Q: What does ωB97X-D3(BJ) give for gaseous Cr(C2H4)(CO)5⁺ (doublet, cation of: pentacarbonyl(ethylene)chromium)?
A: The minimum Hirshfeld spin population on a single CO ligand is -0.03 and the highest integrated spin density on one carbonyl ligand (Hirshfeld partitioning) is 0.05.